First-principles data

- Ba2HoInS5 (Cmc21): r²SCAN+rVV10 hole mass (along b) 0.68 m_e, hole mass (along c) 3.0 m_e, hole mass (along a) 3.3 m_e
- potassium gold uranium selenide KAuUSe<sub>3</sub> (Cmcm): r²SCAN+rVV10 hole mass (along a) 1.8 m_e, hole mass (along c) 3.5 m_e
- thallium neptunium oxide Tl<sub>2</sub>Np<sub>2</sub>O<sub>7</sub> (C2/m): r2SCAN meta-GGA hole mass (along b) 7.9 m_e
- K2Na2Sm4Nb2O13 (C2/c): r2SCAN meta-GGA hole mass (along b) 1.3 m_e, hole mass (along c) 14 m_e
- potassium chromium tungsten oxide K<sub>3</sub>CrW<sub>2</sub>O<sub>9</sub> (P-3m1): r²SCAN+U hole mass (in the ab plane) 2.2 m_e, hole mass (along c) 16 m_e
- As2Se3 (Pnma): r²SCAN+rVV10 hole mass (along b) 0.79 m_e, hole mass (along c) 2.5 m_e, hole mass (along a) 11 m_e
- cesium magnesium cadmium fluoride Cs<sub>4</sub>Mg<sub>3</sub>CdF<sub>12</sub> (R-3m): r2SCAN meta-GGA hole mass (in the ab plane) 13 m_e
- Zn2In2Se5 (R3m): r²SCAN+rVV10 hole mass (in the ab plane) 0.54 m_e
- scheelite-type terbium chromate(V): r²SCAN+U hole mass (in the ab plane) 3.5 m_e, hole mass (along c) 42 m_e
- C<sub>10</sub>H<sub>8</sub>BCl<sub>2</sub>N<sub>2</sub> (P-1): r²SCAN+rVV10 hole mass (at 6° from [1−10]) 0.82 m_e, hole mass (at 20° from [110]) 3.5 m_e, hole mass (normal to the ab plane) 25 m_e
- rhodium neptunium ruthenium oxide RhNpRuO<sub>6</sub> (P-31c): r2SCAN meta-GGA hole mass (in the ab plane) 4.0 m_e, hole mass (along c) 2.7 m_e
- sodium phosphide NaP<sub>2</sub> (C2/m): r2SCAN meta-GGA hole mass (at 12° from the normal to the ab plane) 0.51 m_e, hole mass (at 12° from a) 0.56 m_e, hole mass (along b) 0.86 m_e